r²SCAN+rVV10 predicts that a substrate-free HfO₂ film with a thickness of 6 cation layers, cut parallel to the (010) plane of the polar Pca21 crystal (polar axis c, with 3 H2O taken up on each face per 26 Å² cell) (remark: not checked against measurements; some molecules are loosely bound and turn easily; sensitive to the arrangement of H) has an ECN of cation layer 1 from the higher-vacuum-level face of 6.8, an ECN of cation layer 2 from the higher-vacuum-level face of 6.8, an ECN of cation layer 3 from the higher-vacuum-level face of 6.8, an ECN of cation layer 4 from the higher-vacuum-level face of 6.8, an ECN of cation layer 5 from the higher-vacuum-level face of 6.8 and an ECN of cation layer 6 from the higher-vacuum-level face of 6.8.
LAK on r²SCAN geometries predicts that Nb-doped InGaZnO₄ (R3m, 25% of Zn sites substituted, 3.1×10²¹ cm⁻³) (crystal with Ga and Zn in separate layers, periodic array of neutral dopants, at the undoped r2SCAN lattice, no spin-orbit coupling) (remark: not checked against measurements) has a Fermi level relative to the conduction band minimum of the undoped host at the same electron concentration with a jellium background of 1.961 eV.
r2SCAN predicts that an O atom (neighbours Ga at 1.86 Å (which has 5 O), Ga at 1.88 Å (6 O), In at 2.07 Å (4 O); 3.52 Å from the defect) at an O vacancy (charge 0; the missing O was bonded to 1 In and 3 Ga; nearest metals In at 1.5 Å, Ga at 1.6 Å, Ga at 2.7 Å, Ga at 2.7 Å and Ga at 3.1 Å) in amorphous indium gallium oxide with an atomic In:Ga ratio of 1:1 (remark: not checked against measurements; a learned potential made the glass; includes a lasting rearrangement of the glass; with the core hole its sign may differ) has a ΔEB(O 1s, initial state) with respect to the pristine-film O average of -0.30 eV and an O 1s binding energy shift in the initial-state approximation, relative to the same atom without the defect of -0.25 eV.
rev-vdW-DF2//r²SCAN+rVV10 predicts that the ligand transfer F* + NbCl5 → Cl* + NbFCl4, which hands Cl to a top Al atom (originally bonded to 3 O and 3 F) on fluorinated α-Al2O3(0001), with 15.3 F per nm² (1.37 nm² cell) (remark: r2SCAN+rVV10 missed its lab check on barriers; a surface atom is also pulled from its site; the product has a lower form; the products lie above the transition state; the saddle covers only part of the step) has an overall activation barrier including product desorption (maximum energy increase from any state to a subsequent one) of 2.58 eV.
PBE0-D3(BJ) predicts that the gas-phase reaction InCl3(NHMe2) → InCl3 + HNMe2 (remark: this method missed its lab check) has a bond dissociation enthalpy, ΔH_298 of 141.4 kJ mol⁻¹ and a ΔS of reaction at T = 298 K and p = 1 bar of 159 J/(mol K).
ωB97X-D3(BJ) predicts that the gas-phase ligand exchange SiHCl3 + Al(N(CH3)2)3 → SiHCl2N(CH3)2 + Al(N(CH3)2)2Cl has an activation entropy at 298 K and 1 bar relative to the separated reactants on the singlet surface of -181.3 J/(mol K) and a ZPE correction to the singlet barrier height measured from the isolated reactants of 3.3 kJ mol⁻¹.
r²SCAN + SOC + Boltzmann transport with a constant mean free path gives MgIr3Si7 (R-3c) (r2SCAN structure) (remark: not checked against measurements) an orbital magnetoresistance with the field perpendicular to the current (three-axis average, field × mean free path = 100 T nm) of 1.4 %, an orbital magnetoresistance with the field perpendicular to the current (three-axis average, field × mean free path = 1000 T nm) of 28 %, a longitudinal orbital MR (three-axis average, field × mean free path = 100 T nm) of 0.64 % and a longitudinal orbital MR (three-axis average, field × mean free path = 1000 T nm) of 12 %.
LDA gives a rock-salt MgO supercell with 4 of its 16 Mg atoms replaced by Be (one quasi-random cell, (001) film at 0% biaxial strain, space group P1, pseudocubic axes a ≤ b) (remark: the same calculation in r2SCAN+rVV10 missed its lab check; r2SCAN+rVV10 missed a lab check of how strain shifts anatase's soft mode) a frequency of the a-polarised soft phonon of 387 1/cm, a frequency of the b-polarised soft phonon of 387 1/cm, a soft TO mode frequency for E ∥ c of 397 1/cm, a fraction of the a-axis ionic permittivity due to the soft mode of 0.18, a soft-mode share of the b-axis lattice permittivity of 0.10 and a ratio of the soft-mode dielectric strength to the ionic permittivity along c of 0.08.
r²SCAN + T-matrix and Boltzmann transport predicts that Pt_Zn in ZnInGaO₄ (R3m, No. 160) (ordered model, charge +2, 2 unpaired electrons, no free-carrier scattering, 1e20 defects/cm³) (remark: this method missed its lab check on dopants that give free carriers; the defect's scattering is probably a little low; leaves out scattering by the defect's spin or reorientation; the real, disordered material conducts heat much less well) has an average inverse relaxation time for phonon-defect scattering at 0.5 THz (force-constant change ΔK only) of 0.38 ns⁻¹, an average inverse relaxation time for phonon-defect scattering at 1 THz (force-constant change ΔK only) of 12 ns⁻¹, an average inverse relaxation time for phonon-defect scattering at 1.5 THz (force-constant change ΔK only) of 320 ns⁻¹, an average inverse relaxation time for phonon-defect scattering at 2 THz (force-constant change ΔK only) of 72 ns⁻¹, an average inverse relaxation time for phonon-defect scattering at 3 THz (force-constant change ΔK only) of 61 ns⁻¹ and an average inverse relaxation time for phonon-defect scattering at 4 THz (force-constant change ΔK only) of 61 ns⁻¹.
r2SCAN gives a Zn atom (bonded to 4 O; 3.77 Å from the defect) at interstitial H (charge -1; as H on metal; nearest metals Zn at 1.6 Å, Zn at 1.9 Å, Ga at 2.2 Å, Ga at 3.0 Å and Ga at 3.1 Å) in amorphous gallium zinc oxide with an atomic Ga:Zn ratio of 1:1 (remark: such values missed their lab check; a learned potential made the glass; usually not the lowest form at this charge) a ⁶⁷Zn quadrupolar coupling constant C_Q of -23.5 MHz and a ηQ of 0.36.
LDA on rescaled PBEsol geometries predicts that the (40-43) surface of Ru (P63/mmc) (unreconstructed, terrace ending in a close pair of planes, vicinal to (10-11), second lowest-energy edge termination in PBEsol, whose least coordinated atom is Ru with 6 neighbours) (remark: not checked against measurements) has a surface energy σ of 3.8 J/m^2.
PBE0-D3(BJ) gives the gas-phase reaction Se(OiPr)2 + H2O → Se(OH)(OiPr) + iPrOH a transition-state imaginary wavenumber (magnitude) of 112 1/cm, a RTS(O-H) for bond breaking of 1.709 Å, a RTS(Se-O) for bond breaking of 2.202 Å, a d(O-H) of the forming bond in the transition state of 0.985 Å and a d(Se-O) of the forming bond in the transition state of 1.978 Å.
PBE0-D3(BJ) predicts that gaseous PtO has a molecular dipole moment of 2.71 D, a HOMO energy of -7.30 eV, a calculated HOMO/LUMO gap, ΔE(H-L) of 3.48 eV, an E_ZPE of 5.4 kJ mol⁻¹ and a standard absolute entropy, 298 K of 240 J/(mol K).
transition-state theory on HSE06-D3(BJ)//r²SCAN+rVV10 predicts that the reaction [C5H7O2]* + Mo(NtBu)2(NMe2)2 → NMe2* + [C5H7O2]Mo(NtBu)2(NMe2) (Mo(NtBu)2(NMe2)2 = bis(tert-butylimido)bis(dimethylamido)molybdenum) at a full inhibitor layer of acetylacetone (enol) (bound by Hacac + NH2* → C5H7O2* + NH3; 3.4 per nm²) on a-Si₃N₄ surface bearing 4.3 NH₂ groups and 4.3 NH groups per nm² (1.16 nm² cell, gas at 10 Pa) (remark: not checked against measurements; crowded by its periodic images; from a constrained structure, not a true saddle; its edge-sharing tetrahedra may be unusually reactive; one patch of a glass that a learned potential made; the slab has a lower form; with estimated vibrations) has an activation energy for reaction out of the adsorbed state from the Arrhenius equation at 250 °C of 5.91 eV and a log k (base 10, k in s⁻¹) for the surface reaction from the adsorbed state at 250 °C of -46.3.
LDA on r²SCAN+rVV10 geometries gives the short-circuited Cu(111)/Pca2_1-ZrO₂(001)/Cu(111) heterostructure (8 cation planes thick, fcc Cu strained to fit the film, abrupt single-domain model, polarization counted from cubic fluorite) (remark: not checked against measurements) an E⊥ in the film (normal to the film plane, negative if opposing P) of 1.5 MV/cm.
rev-vdW-DF2 gives the reaction AlCpCl* → Al(Cp)* + Cl* on Al/Ni-terminated NiAl(110) a r(Al···Cl) of the scissile bond in the transition structure of 2.98 Å, a TS imaginary mode frequency with a frozen slab (absolute value) of 40 1/cm, a Bader charge on the adsorbate in the transition state (net) of 0.06 e and a zero-point energy contribution to the forward activation barrier of 0.01 eV.